First-principles data

Within hybrid DFT (HSE06), Na3MnH6 in R-3 is found to have a lowest ω_opt(Γ) (< 0 if imaginary) of -156.1 cm⁻¹.
Within PBEsol+D3, SrSbH in #160 is found to have a lowest ω_opt(Γ) (< 0 if imaginary) of 109.0 cm⁻¹.